DFT results

Within DFT (PBEsol), TaMo (space group I41/amd, #141) is found to have an electronic density of states near the Fermi level (within about 0.4 eV) of 0.785 states/eV per atom and an energy per atom referenced to the Cmmm atomic arrangement of 5.629 meV atom⁻¹.
Within DFT (PBEsol), InBPSb (space group P3m1) is found to have an electronic density of states near the Fermi level (within about 0.4 eV) of 0.327 states/eV per atom.
When unstrained MnTe (NiAs type, P63/mmc) is measured, the ordered moment is 5 μB (for Mn). MnTe (space group Cmcm, #63) (+2.4% uniaxial strain along [010]) was studied in DFT (PBE), where its electronic density of states near the Fermi level (within about 0.4 eV) equals 0.533 states/eV per atom and its max. atomic spin moment m_s equals 4.151 Bohr magnetons.
CuAl5 (space group P-3m1, #164) (-1.5% uniaxial strain along [0001]) was studied in optB86b-vdW, where its electronic density of states near the Fermi level (within about 0.4 eV) equals 0.364 states/eV per atom and its stress along the uniaxial loading direction (positive for tension) equals -1.666 GPa.
Within r2SCAN meta-GGA, Ba3TaTi2O9 (space group P4/mmm, #123) is found to have an electronic density of states near the Fermi level (within about 0.4 eV) of 0.165 states/eV per atom and a max. atomic spin moment m_s of 0.379 Bohr magnetons.
TiTa2NbO8 (space group Cmmm) was studied in DFT-LDA, where its electronic density of states near the Fermi level (within about 0.4 eV) equals 0.550 states/eV per atom.
TaMo3Te8 (space group P-6m2, #187) was studied in DFT-LDA (remark: doubtful), where its electronic density of states near the Fermi level (within about 0.4 eV) equals 0.271 states/eV per atom.
Within DFT (PBEsol), CrN (space group I4/mmm, #139) (-0.5% biaxial strain in the (001) plane) (remark: doubtful) is found to have an electronic density of states near the Fermi level (within about 0.4 eV) of 0.647 states/eV per atom.
HgSb (space group Pbca, #61) was studied in DFT (PBEsol), where its electronic density of states near the Fermi level (within about 0.4 eV) equals 0.152 states/eV per atom.
Within revPBE+SOC, klockmannite CuSe is found to have an electronic density of states near the Fermi level (within about 0.4 eV) of 0.333 states/eV per atom.
Within optB86b-vdW, FeGeSi (space group Cmmm) is found to have an electronic density of states near the Fermi level (within about 0.4 eV) of 0.530 states/eV per atom, a spin polarization near the Fermi level of -30.09 % and a max. atomic spin moment m_s of 1.047 Bohr magnetons.
Within r2SCAN meta-GGA, TiTaC2 (space group P2/m, #10) (+1.5% uniaxial strain along [001], other dimensions held) is found to have an electronic density of states near the Fermi level (within about 0.4 eV) of 0.275 states/eV per atom, an E(ε) − E(0) of 4.123 meV atom⁻¹ and a stress along the uniaxial loading direction (positive for tension) of 8.309 GPa.
Within LAK, HfNb2TiO8 (space group Cmm2) (-3% uniaxial strain along [001]) (remark: doubtful) is found to have an electronic density of states near the Fermi level (within about 0.4 eV) of 0.487 states/eV per atom.
Ta2NbWSe8 (space group P2/m) was studied in r2SCAN meta-GGA, where its electronic density of states near the Fermi level (within about 0.4 eV) equals 0.595 states/eV per atom.
Within r2SCAN+rVV10, InBN2 (space group R3, #146) (remark: doubtful) is found to have an electronic density of states near the Fermi level (within about 0.4 eV) of 0.049 states/eV per atom.
Within revPBE, Mn4ZnO8 (space group C2/m, #12) (remark: doubtful) is found to have an electronic density of states near the Fermi level (within about 0.4 eV) of 0.320 states/eV per atom and a spin polarization near the Fermi level of 44.25 %.
ordered Ta1.5Nb0.5S5 (space group P4mm, #99) was studied in PW91, where its electronic density of states near the Fermi level (within about 0.4 eV) equals 0.447 states/eV per atom.
Fe5CuSe6 (space group R-3, #148) (+0.5% biaxial strain in the (0001) plane) was studied in DFT (PBE), where its electronic density of states near the Fermi level (within about 0.4 eV) equals 0.959 states/eV per atom, its spin polarization near the Fermi level equals -34.44 %, its max. atomic spin moment m_s equals 2.582 Bohr magnetons, its E(ε) − E(0) equals 0.385 meV atom⁻¹ and its mean in-plane stress (negative in compression) equals 0.655 GPa.
Within rVV10, W2Re2SeTe7 (space group P3m1) is found to have an electronic density of states near the Fermi level (within about 0.4 eV) of 0.485 states/eV per atom.
Within r2SCAN meta-GGA, WSe3 (space group P6/mmm, #191) is found to have an electronic density of states near the Fermi level (within about 0.4 eV) of 0.653 states/eV per atom.
HfZr3Ti2N6 (space group Amm2, #38) (+1.5% biaxial strain in the (001) plane) was studied in DFT (PBEsol), where its electronic density of states near the Fermi level (within about 0.4 eV) equals 0.372 states/eV per atom, its E(ε) − E(0) equals 9.454 meV atom⁻¹ and its mean in-plane stress (negative in compression) equals 8.901 GPa.
Within r2SCAN meta-GGA, Ba2LaCu2NbO8 (space group P4/mmm) (remark: doubtful) is found to have an electronic density of states near the Fermi level (within about 0.4 eV) of 0.135 states/eV per atom.
B2NAs (space group Pm, #6) was studied in DFT-LDA, where its electronic density of states near the Fermi level (within about 0.4 eV) equals 0.136 states/eV per atom.
Ru3AuAlB7 (space group Pm, #6) was studied in DFT (PBEsol), where its electronic density of states near the Fermi level (within about 0.4 eV) equals 0.275 states/eV per atom.
NbWTi2O8 (space group Immm, #71) (+1.5% uniaxial strain along [100]) was studied in r2SCAN meta-GGA, where its electronic density of states near the Fermi level (within about 0.4 eV) equals 0.535 states/eV per atom, its E(ε) − E(0) equals 2.144 meV atom⁻¹ and its stress along the uniaxial loading direction (positive for tension) equals 3.976 GPa.
ReTe2 (space group Pa-3, #205) was studied in DFT-LDA, where its electronic density of states near the Fermi level (within about 0.4 eV) equals 0.976 states/eV per atom and its ΔE relative to R3m equals -3.89 meV atom⁻¹.
Bi (space group P4/nmm, #129) was studied in r2SCAN meta-GGA (remark: doubtful), where its electronic density of states near the Fermi level (within about 0.4 eV) equals 0.548 states/eV per atom.
FeRu (space group Pm-3m, #221) (+2% biaxial strain in the (001) plane) was studied in DFT (PBEsol), where its electronic density of states near the Fermi level (within about 0.4 eV) equals 0.956 states/eV per atom, its max. atomic spin moment m_s equals 2.432 Bohr magnetons, its E(ε) − E(0) equals 0.897 meV atom⁻¹ and its mean in-plane stress (negative in compression) equals 1.817 GPa.
ZrWMo2S8 (space group Pmm2, #25) (+2% uniaxial strain along [100]) was studied in GFN1-xTB (tight binding) (remark: doubtful: it relaxed to a cell whose proportions differ from the given one's by over 8%), where its electronic density of states near the Fermi level (within about 0.4 eV) equals 0.337 states/eV per atom, its E(ε) − E(0) equals 2.811 meV atom⁻¹ and its stress along the uniaxial loading direction (positive for tension) equals 2.311 GPa.
CrFePtPd (space group Pmm2, #25) (+1.12% shear strain between [001] and [010]) was studied in r2SCAN meta-GGA, where its electronic density of states near the Fermi level (within about 0.4 eV) equals 0.726 states/eV per atom and its max. atomic spin moment m_s equals 3.212 Bohr magnetons.
Within TPSS, Pt4Pd3NiSi8 (space group Pm, #6) is found to have an electronic density of states near the Fermi level (within about 0.4 eV) of 0.266 states/eV per atom.
CoNi3Si8 (space group Cmmm, #65) (+3% biaxial strain in the (001) plane) was studied in DFT (PBEsol), where its electronic density of states near the Fermi level (within about 0.4 eV) equals 0.252 states/eV per atom.